DFT results

crystal & space group & case & theory & mean electron mass [electron masses] \\
\hline
Ba3ZrTi2O9 & Pmm2 & -1% uniaxial strain along [001] & PBEsol & 0.71 \\
strontium lanthanum gallate & I4mm & -1% uniaxial strain along [110] & WC & 0.70 \\